First-principles data

When tetragonal Ni2Be2P in I4mm is calculated with r2SCAN, the volume per atom is 10 Å³ per atom.